Relaxed structures from a DFT study of cleavage through a sheet of F on N sites in the (10-10) plane of TaN (P-6m2); WC-type structure, 2.95 F per nm² or 1 per 4 primitive cells of the plane, neutral cell, cut between atomic planes 1.70 Å apart, with N outermost on one side and Ta on the other

They can include metastable forms, forms that only their symmetry keeps from distorting, and reference structures, such as a clean host or a free molecule. Many lattices were held, and may come from another functional. Learned potentials proposed many of the starting structures, and made any amorphous part.

A slab (1 F, 19 N and 20 Ta atoms), relaxed in r2SCAN with the first 8 atoms held:
40
Lattice="0 -5.8717 0 5.7692 -2.9358 0 0 0 23.5" pbc="T T F"
Ta 0.002 -4.405 11.335
Ta 2.887 -4.405 11.335
Ta 0.002 -1.47 11.335
Ta 2.887 -1.47 11.335
N 1.444 -5.873 12.183
N 4.329 -5.873 12.183
N 1.444 -2.937 12.183
N 4.329 -2.937 12.183
N 2.887 -5.873 5.951
N 0.002 -2.937 5.951
N 2.887 -2.937 5.952
N 0.002 -0.002 5.952
Ta 4.329 -7.341 6.438
Ta 1.444 -4.405 6.438
Ta 4.329 -4.405 6.438
Ta 1.444 -1.47 6.438
Ta 2.886 -5.873 8.787
Ta 0.002 -2.937 8.787
Ta 2.886 -2.937 8.786
Ta 0.003 -0.002 8.786
N 4.329 -7.342 9.664
N 1.444 -4.405 9.663
N 4.329 -4.405 9.664
N 1.444 -1.47 9.663
Ta 2.89 -5.873 13.872
Ta 5.768 -5.873 13.872
Ta 2.89 -2.937 13.878
Ta 5.768 -2.937 13.878
N 1.444 -4.405 14.703
N 1.444 -1.47 14.703
N 4.329 -7.354 14.75
N 4.329 -4.393 14.75
Ta 2.837 -7.278 16.408
Ta 2.837 -4.469 16.408
Ta 0.052 -4.342 16.408
Ta 0.052 -1.533 16.408
N 1.421 -5.873 17.054
N 4.329 -5.873 17.104
N 1.468 -2.937 17.054
F 4.329 -2.937 17.247

A periodic cell of the crystal with a sheet of the guest (1 F, 19 N and 20 Ta atoms), relaxed in r2SCAN with its height free:
40
Lattice="0 -5.8717 0 5.7692 -2.9358 0 0 -1.4679 12.7567" pbc="T T T"
Ta 2.893 -4.404 0.842
Ta 5.761 -4.404 0.842
Ta 2.841 -7.34 0.913
Ta 0.044 -4.404 0.913
N 1.442 -5.872 1.72
N 4.327 -5.888 1.69
N 1.442 -2.936 1.72
N 4.327 -2.92 1.691
Ta 5.768 -8.81 3.415
Ta 2.886 -5.87 3.416
Ta 5.768 -5.87 3.416
Ta 2.886 -2.938 3.415
N 4.327 -7.34 4.26
N 1.443 -4.404 4.261
N 4.327 -4.404 4.257
N 1.441 -1.468 4.261
Ta 2.885 -7.341 5.956
Ta 0 -4.405 5.956
Ta 2.884 -4.403 5.955
Ta 0 -1.468 5.955
N 4.327 -8.808 6.809
N 1.441 -5.872 6.804
N 4.327 -5.871 6.804
N 1.443 -2.936 6.804
Ta 5.766 -8.808 8.502
Ta 2.888 -5.872 8.485
Ta 5.766 -5.872 8.485
Ta 2.888 -2.936 8.502
N 1.442 -7.339 9.338
N 1.442 -4.403 9.338
N 4.327 -7.343 9.371
N 4.327 -4.4 9.371
Ta 2.844 -7.289 11.022
Ta 2.844 -4.454 11.022
Ta 0.04 -4.353 11.022
Ta 0.04 -1.518 11.022
F 4.327 -8.807 11.909
N 1.42 -5.871 11.894
N 4.327 -5.871 11.88
N 1.464 -2.935 11.894
